Computed values

tetragonal ZnCu2O4 [I41/amd, tetragonal], (110)-plane biaxial strain: +2% | DFT (PBE) | volume: 12 Å³/atom
cubic SnAg [Pm-3m, cubic] | DFT-LDA (remark: doubtful: it includes the strain energy of another functional's geometry) | energy relative to the P3m1 structure: 8.65 meV/atom
D03 Fe3Ga [Fm-3m] | DFT (PBEsol) | density of states within about 0.2 eV of the Fermi level: 0.832 states/eV per atom | mean Fermi velocity: 2.599 10⁵ m/s | spin polarisation near the Fermi level: -39.59 % | largest spin moment on one atom: 2.381 μB; vs experiment: ordered moment 1.5 μB (for Fe, 298 K, site A)
KAg2PS4 [I-42m] | HSE06@PBE | theoretical smallest direct gap: 3.152 eV
monoclinic Ga3InO6 [Cm, monoclinic] | PBEsol+D3(BJ) | hole mass (harmonic mean over directions): 2.598 m_e
trigonal NiCo2Fe3 [P-3m1, trigonal], in the Fe3Co2Pd lattice | optB86b-vdW | density of states within about 0.2 eV of the Fermi level: 1.276 states/eV per atom | spin polarisation near the Fermi level: -76.38 % | largest spin moment on one atom: 2.775 μB
B2 TiZn [Pm-3m, cubic] | DFT (PBEsol) | bulk modulus: 126 GPa
hexagonal BiZnCaF [P-6m2, hexagonal], external pressure of 6 GPa | PET-MAD-S 1.6 (machine-learned potential) | volume: 27 Å³/atom